Calculated properties

optB88-vdW gives neutral Ge on the Zn site in ZnGeN2 (R3m) (28-atom supercell, elemental reference states) (remark: doubtful: it includes the strain energy of another functional's geometry) an E_f of 1.26 eV.